DFT results

Compound; Symmetry; Method; Formation energy per atom [eV atom⁻¹]
VPd2Pt; P4/mmm; DFT-PBEsol; -0.33
Sn5Se4Te; I4/mmm; PET-MAD-S 1.6 (machine-learned potential); -0.38